Task: estimate the PBEsol on HSE06 geometries result for a B–Be defect pair (B_Ga–Be_Ga) in GaN (charge 0, spin 1/2, about Cs symmetry, nucleus: Ga with 4 N at 1.94 to 2.00 Å, 2.81 Å from the atom with the most spin) (remark: the isotropic part lacks core polarization).
Answer: Fermi contact term for ⁶⁹Ga -2.26 MHz and anisotropic part (A∥ − a_iso)/2 of the ⁶⁹Ga hyperfine interaction 0.32 MHz